Q: What does r²SCAN+rVV10 give for HfO₂:(Y,Nb) in the polar Pca2₁ phase, on 6.25% and 6.25% of cation sites respectively (stress-free, one quasi-random Hf28Y2Nb2O64 cell)?
A: The volume per cation is 33.32 Å³ and the avg. polar displacement of anions vs. ideal fluorite lattice sites is 0.285 Å.

Q: What does r²SCAN+rVV10 give for polar orthorhombic (Pca21) ZrO2 with Sc on 6.25% of the cation sites and compensating vacancies on 1.56% of the O sites (clamped to the polar phase's (111) plane at +1% biaxial strain, in its own lowest orientation, one quasi-random Zr30Sc2O63 cell)?
A: The volume per cation is 34.27 Å³ and the average in-plane normal stress, (σ1 + σ2)/2, tension positive is 3.2 GPa.

Task: estimate the r²SCAN+rVV10 result for Sc-doped layered hexagonal AlN (33.3% of cation sites, layers held flat) (clamped to the wurtzite phase's (0001) plane at +3% biaxial strain, one quasi-random Al32Sc16N48 cell).
Answer: volume per cation 21.29 Å³, axial ratio 1.297 and average in-plane normal stress, (σ1 + σ2)/2, tension positive -8.9 GPa

Q: What does r²SCAN+rVV10 give for HfO₂ in the polar orthorhombic Pca2_1 structure with La replacing 3.12% and Sc replacing 3.12% of the cations, charge-balanced by vacancies on 1.56% of the O sites (stress-free, one quasi-random Hf30LaScO63 cell, uniform polarization reversal with the polar and spacer layers swapping roles) (remark: another path to the same state is lower)?
A: The cell volume per cation at the saddle point is 35.45 Å³ and the calculated E_gap (at the transition state) is 4.1 eV.

Q: What does r²SCAN+rVV10 give for Hf₀.₅Zr₀.₅O₂, tetragonal, S.G. P42/nmc, 12.5% of cation sites occupied by Ce (clamped to the polar phase's (111) plane at 0% biaxial strain, in its own lowest orientation, one quasi-random Hf14Zr14Ce4O64 cell) (remark: the tetragonal cell is distorted, and is tetragonal only on average)?
A: The volume per cation is 34.27 Å³ and the average in-plane normal stress, (σ1 + σ2)/2, tension positive is -0.3 GPa.

Task: estimate the r²SCAN+rVV10 result for Sr-doped antipolar orthorhombic Pbca ZrO₂ with 3.12% Sr on the cation sites and 1.56% charge-compensating O vacancies on the O sites (clamped to the polar phase's (001) plane at 0% biaxial strain, in its own lowest orientation, one quasi-random Zr31SrO63 cell).
Answer: volume per cation 34.10 Å³ and average in-plane normal stress, (σ1 + σ2)/2, tension positive 1.5 GPa

Task: estimate the r²SCAN+rVV10 result for wurtzite GaN with Lu on 16.7% of the cation sites ((0001) film at +3% biaxial strain, one quasi-random Ga40Lu8N48 cell, lowest unconstrained path found for polarization reversal in 48 formula units).
Answer: cell volume per cation at the saddle point 25.22 Å³, c/a at the transition state 1.531 and calculated E_gap (at the transition state) 1.8 eV

Q: What does r²SCAN+rVV10 give for Cd-doped antipolar orthorhombic Pbca ZrO₂ with 9.38% Cd on the cation sites and 4.69% charge-compensating O vacancies on the O sites (stress-free, one quasi-random Zr29Cd3O61 cell)?
A: The volume per cation is 33.89 Å³.

Q: What does r²SCAN+rVV10 give for gallium-doped Hf₀.₅Zr₀.₅O₂ in the polar Pca2_1 phase, Ga on 12.5% of cation sites with compensating V_O on 3.12% of O sites ((111) film at +2% biaxial strain, one quasi-random Hf14Zr14Ga4O62 cell) (remark: the polar phase is strongly distorted)?
A: The volume per cation is 33.98 Å³, the avg. polar displacement of anions vs. ideal fluorite lattice sites is 0.155 Å and the average in-plane normal stress, (σ1 + σ2)/2, tension positive is 4.6 GPa.

Q: What does r²SCAN+rVV10 give for ZrO₂ in the polar orthorhombic Pca2_1 structure with Gd replacing 3.12% and Ga replacing 3.12% of the cations, charge-balanced by vacancies on 1.56% of the O sites (stress-free, one quasi-random Zr30GdGaO63 cell)?
A: The volume per cation is 34.03 Å³ and the avg. polar displacement of anions vs. ideal fluorite lattice sites is 0.258 Å.

Q: What does r²SCAN+rVV10 give for polar orthorhombic ZrO₂ containing Si on 6.25% of cation sites and uncompensated V_O on 1.56% of O sites (stress-free, one quasi-random Zr30Si2O63 cell, uniform polarization reversal with the polar and spacer layers swapping roles)?
A: The cell volume per cation at the saddle point is 33.77 Å³ and the calculated E_gap (at the transition state) is 1.5 eV.

Q: What does r²SCAN+rVV10 give for Mg and V co-doped wurtzite AlN (8.33% and 4.17% of cation sites, respectively) (stress-free, one quasi-random Al42Mg4V2N48 cell)?
A: The volume per cation is 21.15 Å³, the axial ratio is 1.594 and the mean internal coordinate u is 0.3828.

Q: What does r²SCAN+rVV10 give for lead-doped Hf₀.₅Zr₀.₅O₂ in the polar Pca2_1 phase, Pb on 3.12% of cation sites with compensating V_O on 1.56% of O sites (stress-free, one quasi-random Zr16Hf15PbO63 cell, uniform polarization reversal through the tetragonal structure)?
A: The cell volume per cation at the saddle point is 33.83 Å³ and the calculated E_gap (at the transition state) is 3.4 eV.

Q: What does r²SCAN+rVV10 give for tetragonal (P42/nmc) Hf0.5Zr0.5O2 with Ca on 3.12% of the cation sites and compensating vacancies on 1.56% of the O sites (clamped to the polar phase's (111) plane at +2% biaxial strain, in its own lowest orientation, one quasi-random Zr16Hf15CaO63 cell) (remark: the tetragonal cell is distorted, and is tetragonal only on average)?
A: The volume per cation is 33.90 Å³ and the average in-plane normal stress, (σ1 + σ2)/2, tension positive is 2.1 GPa.

Q: What does r²SCAN+rVV10 give for magnesium and zirconium co-doped GaN, rocksalt phase, at 16.7% and 16.7% of the cation sites, respectively (stress-free, one quasi-random Ga32Mg8Zr8N48 cell)?
A: The volume per cation is 20.06 Å³.

Q: What does r²SCAN+rVV10 give for Pca21 Y:ZrO₂ (6.25% Y on the cation sublattice, 1.56% compensating V_O on the O sublattice, dopants filling adjacent (001) cation planes in sequence) (stress-free, Zr30Y2O63 cell, uniform polarization reversal with the polar and spacer layers swapping roles)?
A: The cell volume per cation at the saddle point is 34.30 Å³ and the calculated E_gap (at the transition state) is 4.2 eV.